DFT results

According to r2SCAN (on a learned potential's structures, which DFT didn't relax again where its forces were small, with any size correction from that potential's own relaxations), BaBe₃O₄ (P-62c) (ion: Cu, by: interstitial, directions: 1) has a lowest energy barrier for long-range migration of interstitial Cu of 1.46 eV.
At the r2SCAN+U (on a learned potential's structures, which DFT didn't relax again where its forces were small, with any size correction from that potential's own relaxations) level, FeThO₃ (Pnma) (ion: Cu, by: interstitial, directions: 1) shows a lowest energy barrier for long-range migration of interstitial Cu of 1.37 eV.
At the r2SCAN (on a learned potential's structures, which DFT didn't relax again where its forces were small, with any size correction from that potential's own relaxations) level, Ca₄TiSn₃O₁₂ (R-3) (ion: Cu, by: interstitial, directions: 1) shows a lowest energy barrier for long-range migration of interstitial Cu of 2.11 eV.
At the r2SCAN (on a learned potential's structures, which DFT didn't relax again where its forces were small, with any size correction from that potential's own relaxations) level, Sm₂O₂(CO₃) (C2/c) (ion: Cu, by: interstitial, directions: 1) shows a lowest energy barrier for long-range migration of interstitial Cu of 2.27 eV.